DFT results

GGA-PBE run on HfZr₂O₆ in C2 finished: formation energy from the elements = -3.23 eV atom⁻¹